Q: What does r²SCAN+U give for Ba2Co(AsO4)2 [P-1] (at 300 K)?
A: The cubic force at classical thermal amplitudes (% of harmonic) is 16, the 4ph percentage of the scattering rate of heat-carrying modes is 11 and the coherences' conductivity κ$_{C}$ as a percentage of total lattice thermal conductivity is 11.

Q: What does r²SCAN give for MgIrF$_{6}$ [R$\bar{3}$]?
A: The root-mean-square displacement of Mg along one axis at 298 K is 0.092 angstrom, the root-mean-square displacement of Ir along one axis at 298 K is 0.077 angstrom and the root-mean-square displacement of F along one axis at 298 K is 0.113 angstrom.

Task: estimate the r²SCAN result for Gd$_{3}$Y$_{5}$O$_{12}$ [P1].
Answer: formation energy from the elements -3.81 eV per atom

Q: What does HSE06 give for Ba$_{2}$SrB$_{6}$O$_{12}$ [R$\bar{3}$c]?
A: The high-frequency relative permittivity is 2.60, the refractive index (RI) is 1.61, the birefringence is 0.123, the reflectivity below the band gap is 0.055 and the α$_{el}$ is 23.1 Å³ per formula unit.

Task: estimate the r²SCAN result for polar LiOsO$_{3}$.
Answer: root-mean-square displacement of Li along one axis at 0 K 0.086 angstrom, root-mean-square displacement of Os along one axis at 0 K 0.024 angstrom and root-mean-square displacement of O along one axis at 0 K 0.053 angstrom

Q: What does r²SCAN+SOC give for holes in BiScO4 [P2/c]?
A: The thermopower at 900 K for a doping level of 1e+18 cm⁻³ is 860 μV K⁻¹, the thermopower at 900 K for a doping level of 1e+19 cm⁻³ is 665 μV K⁻¹, the thermopower at 900 K for a doping level of 1e+20 cm⁻³ is 467 μV K⁻¹ and the thermopower at 900 K for a doping level of 1e+21 cm⁻³ is 271 μV K⁻¹.

Task: estimate the r²SCAN+U result for K$_{2}$CrCl$_{5}$·H$_{2}$O [Pnma].
Answer: K a-axis RMS displacement at 298 K 0.194 angstrom, u$_{rms}$(K) along b at 298 K 0.168 angstrom, rms thermal displacement of K atoms parallel to c at 298 K 0.193 angstrom, Cr a-axis RMS displacement at 298 K 0.121 angstrom, u$_{rms}$(Cr) along b at 298 K 0.124 angstrom and rms thermal displacement of Cr atoms parallel to c at 298 K 0.133 angstrom

Task: estimate the r²SCAN+SOC result for n-type carriers in LaMoN$_{3}$ [R3c] (remark: The undoped crystal's own electrons and holes change the coefficient by 10 μV/K or more up to 10¹⁸ per cm³ at 900 K, and the second set's often at heavier doping and lower temperature too. Those values hang on the gap, and on giving electrons and holes the same relaxation time. r2SCAN usually makes a gap too narrow. HSE06 gives these bands a gap of 1.91 eV).
Answer: thermopower at room temperature for a doping level of 1e+18 cm⁻³ -635 μV K⁻¹, thermopower at room temperature for a doping level of 1e+19 cm⁻³ -437 μV K⁻¹, thermopower at room temperature for a doping level of 1e+20 cm⁻³ -245 μV K⁻¹ and thermopower at room temperature for a doping level of 1e+21 cm⁻³ -91 μV K⁻¹

Q: What does r²SCAN give for the Ta 4f XPS peak of Ta$_{3}$SiN$_{4}$ [Pm$\bar{3}$m] (reference: tantalum, in space group 229)?
A: The Fermi-referenced E$_{B}$ is 23.95 eV, the ΔBE is 2.35 eV, the initial-state contribution to the core-level shift is 2.50 eV and the screening contribution to ΔE$_{B}$ is -0.15 eV.

Task: estimate the r²SCAN result for Ta$_{2}$Ru$_{3}$Sn$_{2}$ [R3m] (at a temperature of 300 K).
Answer: phonon frequency below which 50% of the heat is carried for a grain size of 100 nm 86 cm⁻¹ and phonon frequency below which 90% of the heat is carried for a grain size of 100 nm 168 cm⁻¹

Task: estimate the r²SCAN result for BaY$_{2}$GeN$_{4}$ [Cmcm] (at a temperature of 600 K).
Answer: median mean free path of heat-carrying phonons 18 nm, κ-weighted median phonon speed 3.1 km s⁻¹ and median lifetime of the phonons responsible for heat conduction 6.3 ps

Task: estimate the r²SCAN+U result for FeP$_{3}$O$_{11}$ [C2/c] (at a temperature of 300 K).
Answer: median v$_{g}$ (heat carriers, lowest-κ direction) 1.5 km s⁻¹ and median τ$_{ph}$ (heat carriers, lowest-κ direction) 5.4 ps

Task: estimate the r²SCAN+rVV10 result for 1T-ZrTe2 [P-3m1] (remark: without LO-TO splitting).
Answer: maximum zone-center phonon frequency (no LO-TO splitting) 216 cm⁻¹

Q: What does r²SCAN+U give for MgNiGeO4 [Imma] (at 600 K)?
A: The cubic force at classical thermal amplitudes (% of harmonic) is 23, the 4ph percentage of the scattering rate of heat-carrying modes is 5 and the coherences' conductivity κ$_{C}$ as a percentage of total lattice thermal conductivity is 5.

Task: estimate the HSE06+SOC result for n-type carriers in SrLaMgNbO$_{6}$ [I$\bar{4}$].
Answer: thermopower at 600 K for a doping level of 1e+18 cm⁻³ -785 μV K⁻¹, thermopower at 600 K for a doping level of 1e+19 cm⁻³ -587 μV K⁻¹, thermopower at 600 K for a doping level of 1e+20 cm⁻³ -389 μV K⁻¹ and thermopower at 600 K for a doping level of 1e+21 cm⁻³ -196 μV K⁻¹

Task: estimate the r²SCAN result for Ba2DyNbO6 [Fm-3m] (remark: has imaginary modes; without LO-TO splitting).
Answer: maximum zone-center phonon frequency (no LO-TO splitting) 813 cm⁻¹